r²SCAN run on F4 Mn1 Na4 O1 (space group No. 129) finished: density = 3.39 g/cm³, energy above competing phases = 33 meV/atom, cohesive energy = 4.10 eV/atom
PBEsol+DMFT at 600 K with a fixed double counting run on ScNi4B2 (space group P42/mnm), double counting: fixed, kelvin: 600 finished: magnetic ions' share of the states at the poorer edge of the gap by DMFT, taken as 0 if there is no gap or a wide band sets it = 0.0 %
a learned potential, harmonic, on a structure that the potential relaxed and DFT didn't run on BaSrI4 (barium strontium iodide) (space group No. 174) finished: lowest optical phonon at Γ (negative if imaginary) by a learned potential = 15 cm⁻¹, highest phonon at Γ without the LO shift by a learned potential = 140 cm⁻¹, lowest phonon among the waves that double the cell (negative if imaginary) by a learned potential = 25 cm⁻¹, most imaginary phonon (negative, or 0 if there is none) by a learned potential = 0 cm⁻¹, top of the phonon spectrum by a learned potential = 146 cm⁻¹, mean phonon frequency by a learned potential = 75 cm⁻¹
r²SCAN run on As1 Ba1 Fe2 P1 (space group No. 107) finished: net moment = 0.00 μB per atom